First-principles data

Cu3Sn (Pmmn), D0a structure, axes b < c < a, in tension along [001], other stresses relaxed
functional: RPBE
remark: not checked against measurements
engineering tensile strain at the peak stress: 15 %

MoS<sub>2</sub> (P6<sub>3</sub>/mmc, no. 194), 2H, uniaxial tensile stress along [10-10]
functional: rev-vdW-DF2
remark: not checked against measurements
engineering tensile strain at the peak stress: 27.5 %

Mo<sub>5</sub>Si<sub>3</sub> (I4/mcm, no. 140), W<sub>5</sub>Si<sub>3</sub> prototype, [100] tensile loading, all other stresses zero
functional: r²SCAN
remark: not checked against measurements
engineering tensile strain at the peak stress: 17.5 %

InN (P6<sub>3</sub>mc, no. 186), wurtzite, uniaxial tension along [0001], all other stress components relaxed
functional: r²SCAN
remark: not checked against measurements
engineering tensile strain at the peak stress: 16.3 %

Ag (Fm-3m, no. 225), tensile loading in the [100] direction, uniaxial stress state
functional: PBEsol
remark: not checked against measurements; in r2SCAN an instability sets in before the peak
engineering tensile strain at the peak stress: 35 %

SiO<sub>2</sub> (P4<sub>2</sub>/mnm, no. 136), rutile-type structure, uniaxial tension along [110], other stresses relaxed
functional: PBEsol
remark: not checked against measurements; in r2SCAN an instability sets in before the peak
engineering tensile strain at the peak stress: 15 %

In<sub>2</sub>O<sub>3</sub> (Ia-3, no. 206), bixbyite structure, uniaxial tension along [110], other stresses relaxed
functional: PBEsol
remark: not checked against measurements; earlier instabilities weren't tested
engineering tensile strain at the peak stress: 15 %

TiO<sub>2</sub> (I4<sub>1</sub>/amd, no. 141), anatase structure, uniaxial tension along [100], all other stress components relaxed
functional: PBEsol
remark: not checked against measurements; in r2SCAN an instability sets in before the peak
engineering tensile strain at the peak stress: 22.5 %